| compound | space group | system | method | remark | result |
|---|---|---|---|---|---|
| monoclinic hafnium oxide | - | N(O)–N(O), 3-fold Hf-coordinated O site (mean distance 2.08 Å) and 3-fold Hf-coordinated O site (mean distance 2.08 Å), total magnetic moment 2 μB for q = +2 and 1 μB for q = +1 | HSE06 | the spin is unsure; the host also self-traps holes; such barriers missed their lab check, and real ones can be far lower | Eb,p (classical, CC diagram, q = +1 before capture) 0.32 eV; Marcus barrier height for hole trapping at the defect with charge +1 0.32 eV |
| bixbyite In2O3 | Ia-3 | Tc on In's site, on the In site with 6 O neighbours at a mean 2.19 Å, net spin 1 μB at charge +3 and 2 μB at charge +2 | HISS | the host also self-traps holes; such barriers missed their lab check, and real ones can be far lower | Eb,p (classical, CC diagram, q = +2 before capture) 0.00 eV; Marcus barrier height for hole trapping at the defect with charge +2 0.01 eV |
| zinc blende gallium arsenide | F-43m, No. 216 | Cl(As) defect, net spin moment: 1 μB for charge +1, 0 μB for charge 0 | r2SCAN | one charge is never the lowest (negative U); one vibration describes it poorly; such barriers missed their lab check, and real ones can be far lower | classical electron capture barrier at charge +1 from the configuration coordinate diagram 0.31 eV |
| monoclinic ZrO2 | P21/c | Sn on Zr's site, net spin 1 μB at charge -1 and 0 μB at charge -2 | HSE06 | one charge is never the lowest (negative U); such barriers missed their lab check, and real ones can be far lower | classical electron capture barrier at charge -1 from the configuration coordinate diagram 0.01 eV; ΔEb for e⁻ capture (Marcus), initial charge state -1 0.00 eV |
| zinc-blende ZnS | F-43m | Cr on Zn's site, net spin 3 μB at charge +1 and 4 μB at charge 0 | DD-r²SCAN | from an extrapolated curve; such barriers missed their lab check, and real ones can be far lower | Eb,p (classical, CC diagram, q = 0 before capture) 0.22 eV |
| HfSiO4 (hafnium silicate) | I41/amd, No. 141 | Sb(Hf) defect, net spin moment: 1 μB for charge -4, 0 μB for charge -5 | HISS | one charge is never the lowest (negative U); it has rearranged away from the named sites; an unsure charge correction; such barriers missed their lab check, and real ones can be far lower | classical electron capture barrier at charge -4 from the configuration coordinate diagram 0.02 eV; ΔEb for e⁻ capture (Marcus), initial charge state -4 0.02 eV |
| theta-alumina | - | H(i) defect, net spin moment: 0 μB for charge +1, 1 μB for charge 0 | HSE06 | one charge is never the lowest (negative U); such barriers missed their lab check, and real ones can be far lower | Eb,p (classical, CC diagram, q = 0 before capture) 0.15 eV |
| 4H-silicon carbide | P63mc, No. 186 | F(i)–C(Si), at a hexagonal (h) Si lattice site, total spin moment 1 μB in the 0 charge state and 0 μB in the -1 charge state, a metastable rather than ground state in the -1 charge state | r2SCAN | one charge is never the lowest (negative U); the pair isn't bound at some charges; such barriers missed their lab check, and real ones can be far lower | classical electron capture barrier at charge 0 from the configuration coordinate diagram 0.09 eV |
| A-type lanthanum oxide | - | Sc(La) defect, net spin moment: 1 μB for charge +1, 0 μB for charge 0 | DD-r²SCAN | the host also self-traps holes; from an extrapolated curve; such barriers missed their lab check, and real ones can be far lower | Eb,p (classical, CC diagram, q = 0 before capture) 0.00 eV |
| β-Si3N4 | P63/m | interstitial Ta, net spin 3 μB at charge +2 and 2 μB at charge +1 | HISS | from an extrapolated curve; such barriers missed their lab check, and real ones can be far lower | classical electron capture barrier at charge +2 from the configuration coordinate diagram 2.40 eV |
| wurtzite AlN | P63mc | Si on Al's site next to a vacancy of N, net spin 1 μB at charge +1 and 0 μB at charge 0 | HISS | such barriers missed their lab check, and real ones can be far lower | classical electron capture barrier at charge +1 from the configuration coordinate diagram 0.80 eV; ΔEb for e⁻ capture (Marcus), initial charge state +1 0.65 eV |
| rutile (titanium dioxide) | - | Co(Ti) defect, net spin moment: 2 μB for charge +1, 1 μB for charge 0 | r2SCAN | one charge is never the lowest (negative U); the same atoms are lower as another defect; one charge would lose its carrier to a band; depends on the cell's size; the host also self-traps holes; from an extrapolated curve; such barriers missed their lab check, and real ones can be far lower | Eb,p (classical, CC diagram, q = 0 before capture) 0.18 eV; Marcus barrier height for hole trapping at the defect with charge 0 0.18 eV |